La2Ir3CuZn4 in P-4m2, tetragonal by GGA-PBEsol (remark: without LO-TO splitting) -> ω_max(Γ) 239 1/cm
Cs2US4 in I4/mmm, tetragonal by GAM (remark: without LO-TO splitting) -> ω_max(Γ) 324 1/cm
Zr2AgNi3In2 in P-4m2, tetragonal by GGA-PBEsol (remark: without LO-TO splitting) -> ω_max(Γ) 215 1/cm
Ni3P2 in P-4m2, tetragonal by PET-OMat-S (machine-learned potential) (remark: without LO-TO splitting) -> ω_max(Γ) 412 1/cm
C2H6N10S2 in P-1, triclinic, external pressure of 6 GPa by r2SCAN+D3(BJ) (remark: without LO-TO splitting) -> ω_max(Γ) 3189 1/cm
DyInSe2 in R-3m, rhombohedral by MACE-MPA-0 (machine-learned potential) (remark: without LO-TO splitting) -> ω_max(Γ) 170 1/cm
InAlS2 in C2/c, monoclinic by SevenNet-l3i5 (machine-learned potential) (remark: doubtful: it relaxed to a cell whose proportions differ from the given one's by over 8%; without LO-TO splitting) -> ω_max(Γ) 470 1/cm
Sc2PSe in Pmmn, orthorhombic by PET-MAD-S 1.6 (machine-learned potential) (remark: without LO-TO splitting) -> ω_max(Γ) 337 1/cm
Mg3BeN2O in P4/mmm by MACE-MPA-0 (machine-learned potential) (remark: without LO-TO splitting) -> ω_max(Γ) 1231 1/cm
C2N2S3 in Pnma, orthorhombic by rVV10 (remark: without LO-TO splitting) -> ω_max(Γ) 2117 1/cm
TaNi in Pm-3m, cubic by SG4 (remark: without LO-TO splitting) -> ω_max(Γ) 145 1/cm
Nb2Cr3Mo4 in P-3m1 by MACE-MPA-0 (machine-learned potential) (remark: without LO-TO splitting) -> ω_max(Γ) 258 1/cm
W7Rh6 in R-3m, rhombohedral by SevenNet-0 (machine-learned potential) (remark: without LO-TO splitting) -> ω_max(Γ) 340 1/cm
HfSc2Cu in P4/mmm, tetragonal by PET-OMat-S (machine-learned potential) (remark: without LO-TO splitting) -> ω_max(Γ) 197 1/cm
Pd3Sb2 in Ibam, orthorhombic by GGA-PBEsol (remark: without LO-TO splitting) -> ω_max(Γ) 282 1/cm
MoRu2Zn in Fm-3m by HSE (remark: without LO-TO splitting) -> ω_max(Γ) 248 1/cm